{"compound": "ordered Ga0.5Al0.5Sb", "space_group": "R3m", "method": "DFT-PBE", "computed electronic gap between occupied and empty levels [eV]": 0.164}
{"compound": "Cs2AgInBr3Cl3", "space_group": "Fmm2", "method": "DFT-PBEsol", "a-axis lattice constant [Å]": 10.45, "b-axis length [Å]": 10.87, "c lattice constant [Å]": 10.66}
{"compound": "ordered NbAs0.5P0.5", "space_group": "Imm2", "method": "PW91", "remark": "doubtful", "DOS near EF (about ±0.2 eV) [states/eV per atom]": 0.178, "average electron speed at the Fermi level [10⁵ m/s]": 3.064}
{"compound": "cadmium selenide", "space_group": "Fm-3m", "system": "(001) slab, 14.3 Å film", "method": "PBEsol+D3(BJ)", "work function Φ [eV]": 5.12}
{"compound": "Ti2AlGaO6", "space_group": "R3", "method": "vdW-DF2", "remark": "doubtful: it includes the strain energy of another functional's geometry", "ΔH_mix relative to AlGa3O6 (R3) and Ti3AlO6 (R3) [meV atom⁻¹]": 58.50}
{"compound": "ordered Ba0.5Sr0.5PtAs", "space_group": "P-3m1", "method": "DFT (LDA)", "remark": "doubtful", "DOS near EF (about ±0.4 eV) [states/eV per atom]": 0.511}
{"compound": "IrPtSi2", "space_group": "Pmc21", "system": "neutral silicon-site vacancy (next to 4 Ir, 2 Pt and 2 Si), 32-atom cell, from the pure elements", "method": "PET-OMat-S (machine-learned potential)", "defect formation enthalpy ΔHf [eV]": 2.60}
{"compound": "ordered Ta0.5Nb0.5C", "space_group": "P-6m2", "system": "neutral tantalum-site vacancy, 36-atom cell", "method": "DFT-PBE", "average outward breathing displacement of the defect's nearest neighbours [Å]": 0.193, "maximum host-atom displacement [Å]": 0.209}